At the LAK + Landauer transport level, H at the Σ7(321)[-111] symmetric tilt GB in fcc Ir (interstitial dopant, areal concentration 3.62×10¹⁸ m⁻²) (remark: the same calculation in r2SCAN missed its lab check on pure metals' clean boundaries; may not be converged) shows a solute contribution to the specific grain boundary resistance of -0.069 fΩ m², a RA of 0.747 fΩ m², an average electron reflection coefficient of 59.6 % and a ballistic Landauer conductance per unit area of 0.7975 ×10¹⁵ S/m².
According to LAK + Landauer transport, Ni at the interface of a Σ13 (510)[001] symmetric tilt bicrystal of fcc Cu (solute in place of Cu, solute density per area 3.07 nm⁻²) (remark: the same calculation in r2SCAN missed its lab check on pure metals' clean boundaries; the solute hardly binds there; the solute's site lies off the boundary plane; may not be converged) has a solute contribution to the specific grain boundary resistance of 0.059 fΩ m², a RA of 0.175 fΩ m², an average electron reflection coefficient of 16.4 % and a ballistic Landauer conductance per unit area of 0.9411 ×10¹⁵ S/m².
At the r2SCAN + Landauer transport level, Sn at a (10-13)[1-210] STGB in hcp Ru (solute in place of Ru, solute density per area 4.5 nm⁻²) (remark: this method missed its lab check on pure metals' clean boundaries; may not be converged) shows a solute contribution to the specific grain boundary resistance of 0.348 fΩ m², a RA of 0.667 fΩ m², an average electron reflection coefficient of 54.0 % and a ballistic Landauer conductance per unit area of 0.8097 ×10¹⁵ S/m².
According to LAK + Landauer transport, B segregated to the Σ17 (530)[001] symmetrical tilt grain boundary in body-centered cubic W (interstitial dopant, areal concentration 3.42×10¹⁸ m⁻²) (remark: the same calculation in r2SCAN missed its lab check on pure metals' clean boundaries; the solute changed the boundary's structure; the functionals differ widely on the added resistance; may not be converged) has a solute contribution to the specific grain boundary resistance of -0.19 fΩ m², a RA of 1.58 fΩ m², an average electron reflection coefficient of 53.7 % and a ballistic Landauer conductance per unit area of 0.3397 ×10¹⁵ S/m².
According to LAK + Landauer transport, W substituting for Si at the (131) twin boundary in C54 TiSi2 (2.74 solute atoms per nm², with a the shortest axis and c the longest) (remark: the same calculation in r2SCAN missed its lab check on pure metals' clean boundaries; may not be converged) has a solute contribution to the specific grain boundary resistance of 0.34 fΩ m², a RA of 2.25 fΩ m², an average electron reflection coefficient of 58.6 % and a ballistic Landauer conductance per unit area of 0.2603 ×10¹⁵ S/m².
According to PBEsol + Landauer transport, interstitial F at the Σ3 (112)[1-10] symmetric tilt grain boundary in L12 Al3Sc (with 0.61 solute atoms per square nanometre) (remark: the same calculation in r2SCAN missed its lab check on pure metals' clean boundaries; may not be converged) has a solute contribution to the specific grain boundary resistance of 0 fΩ m², a RA of 1.74 fΩ m², an average electron reflection coefficient of 49.5 % and a ballistic Landauer conductance per unit area of 0.2851 ×10¹⁵ S/m².